Calculated properties

Compound  Space group  Functional  Result
trigonal RhIr2O6  P321, #150  DFT-r2SCAN  mean atoms-in-molecules (AIM) charge on Rh 1.58 e; mean atoms-in-molecules (AIM) charge on Ir 1.89 e; mean atoms-in-molecules (AIM) charge on O -0.89 e
double perovskite Sr2FeIrO6  C2/m  r2SCAN+U  mean atoms-in-molecules (AIM) charge on Sr 1.64 e; mean atoms-in-molecules (AIM) charge on Fe 1.91 e; mean atoms-in-molecules (AIM) charge on Ir 2.04 e; mean atoms-in-molecules (AIM) charge on O -1.20 e
tetragonal CsRb2Ag2Cl7  I4/mmm, #139  r2SCAN+rVV10  mean atoms-in-molecules (AIM) charge on Cs 0.87 e; mean atoms-in-molecules (AIM) charge on Rb 0.88 e; mean atoms-in-molecules (AIM) charge on Ag 0.83 e; mean atoms-in-molecules (AIM) charge on Cl -0.61 e
monoclinic AgSO3F  C2/m, #12  r2SCAN+rVV10  mean atoms-in-molecules (AIM) charge on Ag 0.81 e; mean atoms-in-molecules (AIM) charge on S 4.04 e; mean atoms-in-molecules (AIM) charge on O -1.37 e; mean atoms-in-molecules (AIM) charge on F -0.74 e